{"formula": "Co9Nb2Ta", "sg": "R-3m, rhombohedral", "case": "(0001)-oriented surface, 12.3 Å film", "xc": "HSE", "remark": "doubtful", "work function Φ [eV]": 4.89}
{"formula": "Al5Ni3Pt2", "sg": "P4/mmm, tetragonal", "case": "(1 0 1)-oriented surface, 8.7 Å film", "xc": "r²SCAN", "computed energy gap [eV]": 0.00}